Computed values

CsCuPdSe5 (P21/m) was studied in r2SCAN+rVV10, where its enthalpy of formation equals -0.51 eV per atom.

Within HSE06, Li2Ba2CeO5 (C2/m, #12) is found to have an enthalpy of formation of -2.68 eV per atom.